- FeRh3 (P63/mmc): DFT (r2SCAN) logarithmic derivative of the magnetic moment with respect to volume 0.76, B 242 GPa